When polar orthorhombic ZrO2 (210) grown on ZnO (11-20) is calculated with r2SCAN+rVV10 with HSE06 band edges, the valence offset (film less substrate) is -0.18 eV and the conduction offset (film less substrate) is 2.80 eV.